Calculated properties

r2SCAN+SOC run on Ag3SbSe2S2 (space group C2, monoclinic) (remark: The undoped crystal's own electrons and holes change the coefficient by 10 μV/K or more up to 10¹⁸ per cm³ at 600 K and up to 10¹⁹ at 900 K, and the second set's often at heavier doping and lower temperature too. Those values, of which some even have their sign reversed, hang on the gap, and on giving electrons and holes the same relaxation time. r2SCAN usually makes a gap too narrow. HSE06 gives these bands a gap of 1.07 eV) finished: intrinsic Seebeck coefficient at 300 K with DOS scattering = -864 uV/K, intrinsic Seebeck coefficient at 600 K with DOS scattering = -467 uV/K, intrinsic Seebeck coefficient at 900 K with DOS scattering = -311 uV/K
r2SCAN+U and HSE06 run on MnZnSiO4 (space group Cmcm, orthorhombic) finished: highest polar longitudinal optical phonon frequency = 1020 cm-1